Q: What does PET-MAD-S 1.6 (machine-learned potential) give for a SnSb(100) slab [P4/mmm, #123] (18.6 Å thick film)?
A: The surface energy is 0.28 J m⁻².

Q: What does DFT (PBEsol) give for the neutral Ta vacancy (V_Ta) (site 1 of 3) in TaNbCN [Pm, #6] (simulation box of 24 atoms)?
A: The average nearest-neighbor outward relaxation at the defect site is 0.009 Å and the greatest distance moved by any host atom is 0.155 Å.

Task: estimate the DFT (PBEsol) result for the (110) surface of double perovskite Cs2AgInF6 [Fm-3m] (9.6 Å film).
Answer: nearest-neighbor distance averaged over all atoms 2.296 Å, geometric slab thickness excluding atomic radii 8.969 Å and shortest interatomic distance d_min 2.018 Å

Q: What does r2SCAN meta-GGA give for a neutral O interstitial in Ba2IrO4 [I4/mmm] (35-atom cell)?
A: The greatest distance moved by any host atom is 0.304 Å.